Calculated properties

formula, space group, case, theory, remark, computed band gap [eV], experiment
tetragonal VNbC2, "I4_1/amd, no. 141", -, HSE06, -, 0.0, -
monoclinic ZrS3, "P2_1/m, no. 11", +0.75% uniaxial strain along [100], r²SCAN+rVV10, -, 1.4, "unstrained ZrS3 (monoclinic, P21/m): optical gap = 2.17 eV (single crystal, optical transmission)"
tetragonal Zn2GeSiN4, "I-4, no. 82", "-3% biaxial strain in the (001) plane, other dimensions held", DD-RSH-CAM, -, 5.2, -
orthorhombic Co2N, "Pnnm, no. 58", +3.6% shear strain between [010] and [100], HISS, doubtful: it relaxed to a cell whose proportions differ from the given one's by over 8%, 0.0, -